Within r2SCAN+D3(BJ)-ATM, ScAuSnS4 (space group Imma) is found to have a calculated bandgap energy of 0.17 eV. URhSn5 (space group P4/mmm, no. 123) was studied in DFT (LDA), where its N(E) within ~0.2 eV of E_F equals 1.485 states/eV per atom, its spin polarization P close to the Fermi level equals 53.67 % and its maximum atom-resolved spin moment equals 1.977 μ_B.